First-principles data

DFT (PBEsol) run on vacancy-compensated Ba-doped Pca2₁ Hf0.5Zr0.5O2, Ba on 3.12% of cation sites and vacancies on 1.56% of O sites, clamped to the polar phase's (001) plane at +3% biaxial strain, in its own lowest orientation, one quasi-random Zr16Hf15BaO63 cell (remark: not checked against measurements) finished: shortest lattice parameter of the pseudocubic cell = 4.954 Å, intermediate pseudocubic lattice parameter = 5.188 Å, longest pseudocubic lattice parameter = 5.420 Å
r2SCAN+rVV10 run on polar orthorhombic (Pca21) HfO2 with Ce on 12.5% of the cation sites, clamped to the polar phase's (111) plane at -2% biaxial strain, in its own lowest orientation, one quasi-random Hf28Ce4O64 cell (remark: not checked against measurements) finished: shortest lattice parameter of the pseudocubic cell = 5.051 Å, intermediate pseudocubic lattice parameter = 5.076 Å, longest pseudocubic lattice parameter = 5.222 Å
DFT (PBEsol) run on (Y, H)-codoped ZrO2 in the antipolar Pbca structure (6.25% cation and 3.12% anion substitution, respectively), stress-free, one quasi-random Zr30Y2O62H2 cell (remark: not checked against measurements) finished: shortest lattice parameter of the pseudocubic cell = 5.034 Å, intermediate pseudocubic lattice parameter = 5.091 Å, longest pseudocubic lattice parameter = 5.255 Å
r2SCAN+rVV10 run on antipolar o-Hf0.5Zr0.5O2 (Pbca) with 6.25% of cation sites occupied by Zn and 6.25% by W, stress-free, one quasi-random Hf14Zr14Zn2W2O64 cell (remark: not checked against measurements) finished: shortest lattice parameter of the pseudocubic cell = 4.992 Å, intermediate pseudocubic lattice parameter = 5.055 Å, longest pseudocubic lattice parameter = 5.217 Å